r²SCANh run on orthorhombic Ac3O4(N3) (#65) finished: magnetic moment = 0.00 μ_B/atom
DFT-HSE06 run on orthorhombic La2NCl3 (#72) finished: magnetic moment = 0.00 μ_B/atom
r²SCAN+rVV10 run on tetragonal potassium hexachloromolybdate(IV) (#139) finished: theoretical density = 2.77 g/cm3, cohesive energy per atom = 3.49 eV atom⁻¹
DFT-r2SCAN run on Al2(HPO4)(H2PO4)(PO4) (P1) finished: r2SCAN-calculated ε_inf = 2.11
r²SCAN+U run on monoclinic Ag3Mn2F7 (#8) finished: E_form = -2.04 eV atom⁻¹
an optimally tuned hybrid (PBE-based) run on orthorhombic sodium bismuth titanate (#26) finished: tuned short-range Hartree–Fock exchange fraction = 19.1 %, quadratic spread of the Wannier function used to tune the functional = 1.60 Å²
r²SCAN+U run on monoclinic Pr2NiCrO6 (#14) (remark: 4f moments left out) finished: magnetic moment = 0.40 μ_B/atom
PBEsol, harmonic run on hexagonal La3ZrSb5 (#193) finished: softest optical mode frequency at q = 0 in GGA-PBEsol (negative if unstable) = 40 cm^-1, highest zone-centre vibrational frequency in PBEsol neglecting LO–TO splitting = 223 cm^-1, PBEsol-calculated frequency of the lowest-lying cell-doubling phonon (negative for an unstable mode) = 40 cm^-1, PBEsol frequency of the most unstable phonon mode (negative, or 0 if no mode is unstable) = 0 cm^-1, highest phonon frequency calculated with PBEsol = 223 cm^-1, centroid of the PBEsol phonon density of states = 113 cm^-1
DFT-r2SCAN run on tetragonal CaAu2Si2 (#139) finished: theoretical density = 8.63 g/cm3, cohesive energy per atom = 4.16 eV atom⁻¹, density of states at the Fermi level = 0.26 per eV per atom
DFT-r2SCAN run on triclinic Mn3F8 (#2) finished: magnetic moment = 1.18 μ_B/atom
DFT-HSE06 run on Cs2RbAg3Sb2 (R-3m) finished: computed bandgap = 1.82 eV
r²SCAN+rVV10 run on monoclinic KOs2O5(OH) (#5) finished: maximum altermagnetic spin splitting = 0.36 eV, avg. altermagnetic splitting ΔE_avg = 0.079 eV, energy gain of the most stable altermagnetic configuration over the lowest non-altermagnetic one = 3.0 meV per magnetic atom
DFT-r2SCAN run on MgMnIr2 (Fm-3m) finished: max. atomic moment = 3.60 μB, volume magnetization μ0M = 0.00 T, magnitude of the spin polarisation of the Fermi-level density of states = 0.0 %, ferromagnetic stabilization energy relative to the lowest competing magnetic order = -175 meV per magnetic atom
DFT-PBE run on monoclinic rubidium orthoborate (#11), no spin finished: theoretical density = 3.52 g/cm3, cohesive energy per atom = 4.39 eV atom⁻¹
r²SCAN+U+rVV10 run on tetragonal Cs2CrBr4 (#123) finished: magnetic moment = 0.00 μ_B/atom
HSE06+D3 run on PtBrCl (P21) finished: computed minimum vertical gap between the valence and conduction bands = 2.47 eV, theoretical density = 7.36 g/cm3, E_hull (compound itself excluded from the hull) = 3 meV per atom